Fe₂Ni₉Pb in P4/mmm, #123
functional: hybrid DFT (HSE06)
formation energy: -0.1 eV per atom

InGaCl6 in C2
functional: vdW-DF2
bulk modulus: 19 GPa